| Formula | System | Functional | Remark | Binding energy (positive if bound) relative to 2 separate atoms of interstitial F 7.0 Å into the amorphous InGaZnO4 (Fermi level at the VBM of amorphous InGaZnO4) [eV] |
|---|---|---|---|---|
| an O vacancy with added 2 F near the interface of amorphous SiO2 on amorphous InGaZnO4 (model 2) | 3.2 Å into the amorphous InGaZnO4 from interface 1 | r2SCAN | one site in one model; a nearby site is lower; a lower state of another sort isn't counted; a lower structure may be missing; includes a wider rearrangement of the stack; not checked against measurements | 3.43 |